First-principles data

the gas-phase ion-pair formation e⁻ + ZnMeCl → ZnCl⁻ + CH3⁺ + e⁻ was studied in PBE0-D3(BJ)//ωB97X-D3(BJ) (remark: not checked against measurements), where its 0 K thermochemical threshold energy equals 11.03 eV.

Within CCSD(T)//ωB97X-D3(BJ), the gas-phase dissociative electron attachment e⁻ + SiF(NH2)3 → SiF(NH2)2 + NH2⁻ (remark: not checked against measurements) is found to have a 0 K thermochemical threshold energy of 4.20 eV.

Within CCSD(T)//ωB97X-D3(BJ), the gas-phase dissociative ionization e⁻ + SbOCl2 → SbCl2⁺ + O + 2 e⁻ (remark: not checked against measurements) is found to have a 0 K thermochemical threshold energy of 11.23 eV.

the gas-phase DEA reaction SiF(OH)₃ + e⁻ → Si(OH)₃⁻ + F was studied in B2GP-PLYP-D3(BJ)//ωB97X-D3(BJ) (remark: not checked against measurements), where its 0 K thermochemical threshold energy equals 5.73 eV.

Within CCSD(T)//ωB97X-D3(BJ), the gas-phase ion-pair formation e⁻ + P(tBu) → P⁻ + tBu⁺ + e⁻ (remark: not checked against measurements) is found to have a 0 K thermochemical threshold energy of 8.50 eV.

the gas-phase dissociative ionization e⁻ + Ru(CO)3(NCMe) → Ru(CO)3⁺ + MeCN + 2 e⁻ (NCMe: acetonitrile) was studied in r²SCAN-D4//ωB97X-D3(BJ) (remark: not checked against measurements), where its 0 K thermochemical threshold energy equals 9.22 eV.

Within PBE0-D3(BJ)//ωB97X-D3(BJ), dissociative electron capture by SnCl₃(NC₄H₈) in the gas phase giving SnCl₃ + NC₄H₈⁻ (ligand: pyrrolidino) (remark: not checked against measurements) is found to have a 0 K thermochemical threshold energy of 1.89 eV.

the gas-phase dissociative ionization e⁻ + NbMe → Nb + CH3⁺ + 2 e⁻ was studied in PBE0-D3(BJ)//ωB97X-D3(BJ) (remark: not checked against measurements), where its 0 K thermochemical threshold energy equals 12.47 eV.

the gas-phase dissociative ionization e⁻ + BH2Et → BH2 + C2H5⁺ + 2 e⁻ was studied in PBE0-D3(BJ)//ωB97X-D3(BJ) (remark: not checked against measurements), where its 0 K thermochemical threshold energy equals 12.40 eV.

the gas-phase DEA channel TiF₄(PH₃) + e⁻ → TiF₄⁻ + PH₃ was studied in ωB97M-V//ωB97X-D3(BJ) (remark: not checked against measurements), where its 0 K thermochemical threshold energy equals -1.59 eV.

WH(g) + e⁻ → W(g) + H⁻(g) was studied in PBE0-D3(BJ)//ωB97X-D3(BJ) (remark: not checked against measurements; a ground state's spin is unsure), where its 0 K thermochemical threshold energy equals 2.17 eV.

Within B2GP-PLYP-D3(BJ)//ωB97X-D3(BJ), O⁻ formation from gaseous AlOCl₂ by electron-induced ion-pair dissociation, leaving AlCl₂⁺ (remark: not checked against measurements) is found to have a 0 K thermochemical threshold energy of 10.93 eV.

Within B2GP-PLYP-D3(BJ)//ωB97X-D3(BJ), the gas-phase dissociative ionization e⁻ + dmp → CH2NMe2 + C2H4⁺ + 2 e⁻ (parent molecule: 3-dimethylaminopropyl radical) (remark: not checked against measurements) is found to have a 0 K thermochemical threshold energy of 10.85 eV.

Within ωB97M-V//ωB97X-D3(BJ), the gas-phase ion-pair formation e⁻ + ZrCl3(NEtMe) → ZrCl3⁻ + NEtMe⁺ (rearranged) + e⁻ (remark: not checked against measurements; a ground state's spin is unsure) is found to have a 0 K thermochemical threshold energy of 7.60 eV.

Within ωB97M-V//ωB97X-D3(BJ), the gas-phase DI channel e⁻ + SiOFBr → 2e⁻ + SiOBr⁺ + F (remark: not checked against measurements) is found to have a 0 K thermochemical threshold energy of 15.10 eV.

Within CCSD(T)//ωB97X-D3(BJ), dissociative electron capture by InH(OH)₂ in the gas phase giving InH(OH) + OH⁻ (remark: not checked against measurements) is found to have a 0 K thermochemical threshold energy of 2.04 eV.

Within B2GP-PLYP-D3(BJ)//ωB97X-D3(BJ), the gas-phase dissociative ionization e⁻ + HfEt(NMe2)3 → Hf(NMe2)3⁺ + C2H5 + 2 e⁻ (remark: not checked against measurements) is found to have a 0 K thermochemical threshold energy of 8.39 eV.

Within CCSD(T)//ωB97X-D3(BJ), the gas-phase ion-pair formation e⁻ + SnMe3Br → SnMe3⁺ + Br⁻ + e⁻ (remark: not checked against measurements) is found to have a 0 K thermochemical threshold energy of 6.81 eV.

Br⁻ formation from gaseous CFBr₂I by electron-induced ion-pair dissociation, leaving CFBrI⁺ was studied in r²SCAN-D4//ωB97X-D3(BJ) (remark: not checked against measurements), where its 0 K thermochemical threshold energy equals 6.86 eV.

Within B2GP-PLYP-D3(BJ)//ωB97X-D3(BJ), the gas-phase ion-pair formation e⁻ + InMe3(C2H4) → InMe3⁻ + C2H4⁺ + e⁻ (remark: not checked against measurements) is found to have a 0 K thermochemical threshold energy of 10.36 eV.

Within B2GP-PLYP-D3(BJ)//ωB97X-D3(BJ), the gas-phase DI channel e⁻ + PtF₂ → 2e⁻ + PtF⁺ + F (remark: not checked against measurements; a ground state's spin is unsure) is found to have a 0 K thermochemical threshold energy of 14.40 eV.

Within B2GP-PLYP-D3(BJ)//ωB97X-D3(BJ), the appearance of H⁺ from gaseous CH₂FI under electron impact (co-products: CHFI + 2 e⁻) (remark: this method's mean absolute error is over its lab check's limit) is found to have a 0 K thermochemical threshold energy of 17.70 eV.

Within ωB97M-V//ωB97X-D3(BJ), the gas-phase dissociative ionization e⁻ + W(CO)5(CNMe) → W(CO)4(CNMe)⁺ + CO + 2 e⁻ (CNMe: methyl isocyanide) (remark: not checked against measurements; far from the other functionals) is found to have a 0 K thermochemical threshold energy of 8.92 eV.

the gas-phase DEA reaction SiCl₂(OH) + e⁻ → SiCl(OH)⁻ + Cl was studied in PBE0-D3(BJ)//ωB97X-D3(BJ) (remark: not checked against measurements), where its 0 K thermochemical threshold energy equals 2.32 eV.